Task: estimate the transition-state theory on r²SCAN+rVV10 result for the reaction O-[C5H13O2Si]* + HfCp2Me2 → O-Hf(C5H5)2Me* + [C5H13O2Si]Me (HfCp2Me2 = bis(cyclopentadienyl)dimethylhafnium) at a full inhibitor layer of trimethoxy(propyl)silane (bound by Si(nPr)(OMe)3 + H* → SiC5H13O2* + CH4O; 2.8 per nm²) on amorphous SiO2 with 4.1 OH per nm² (1.45 nm² cell, gas at 10 Pa) (remark: not checked against measurements; from a constrained structure, not a true saddle; one patch of a glass that a learned potential made; the slab has a lower form; with estimated vibrations).
Answer: Arrhenius E$_{a}$ of the reaction from the adsorbed state at 250 °C 3.17 eV, log10 of the prefactor of the reaction from the adsorbed state in s⁻¹ at 250 °C 12.1, log10(k/s⁻¹) from the adsorbed state at 250 °C -18.5 and log10 of the reactive sticking probability at 250 °C -31.7

Q: What does transition-state theory on HSE06-D3(BJ)//r²SCAN+rVV10 give for the reaction N-H* + Ru(EtCp)2 → N-Ru(EtCp)* + EtCpH (Ru(EtCp)2 = bis(ethylcyclopentadienyl)ruthenium) at a full inhibitor layer of acetylacetone (enol) (bound by Hacac + NH2* → C5H7O2* + NH3; 3.4 per nm²) on NH$_{2}$/NH-terminated amorphous Si$_{3}$N$_{4}$ (4.3 NH$_{2}$/nm², 4.3 NH/nm²) (1.16 nm² cell, gas at 10 Pa) (remark: not checked against measurements; from a constrained structure, not a true saddle; its edge-sharing tetrahedra may be unusually reactive; one patch of a glass that a learned potential made; the slab has a lower form; with estimated vibrations)?
A: The Arrhenius E$_{a}$ of the reaction from the adsorbed state at 250 °C is 6.61 eV, the log10(k/s⁻¹) from the adsorbed state at 250 °C is -50.7 and the log10 of the reactive sticking probability at 250 °C is -62.7.

Q: What does transition-state theory on rev-vdW-DF2//r²SCAN+rVV10 give for the reaction W(CO)6 → W(CO)5* + CO on a-Al$_{2}$O$_{3}$ with a surface OH coverage of 7.2 per nm² (1.11 nm² cell, gas at 10 Pa) (remark: this method missed its lab check on sticking probabilities; includes a surface proton's move; one patch of a glass that a learned potential made; other bonds change too; the slab has a lower form)?
A: The Arrhenius E$_{a}$ of the reaction from the adsorbed state at 250 °C is 1.28 eV and the log10(k/s⁻¹) from the adsorbed state at 250 °C is 0.5.

Task: estimate the transition-state theory on rev-vdW-DF2//r²SCAN+rVV10 result for the reaction HfCl4 → HfCl3* + Cl* at a full inhibitor layer of trimethylamine (bound by NMe3 → C3H8N* + ½ H2; 3.2 per nm²) on Ru(0001) (clean surface) (1.57 nm² cell, gas at 10 Pa) (remark: not checked against measurements; from a constrained structure, not a true saddle; the inhibitors move aside, over an unknown barrier; the top may be a constrained point on the way into the layer; with estimated vibrations).
Answer: Arrhenius E$_{a}$ of the reaction from the adsorbed state at 250 °C 0.21 eV, log10(k/s⁻¹) from the adsorbed state at 250 °C 10.0, log10 of the backward rate constant (s⁻¹) at 250 °C -1.0 and log10 of the reactive sticking probability at 250 °C -3.9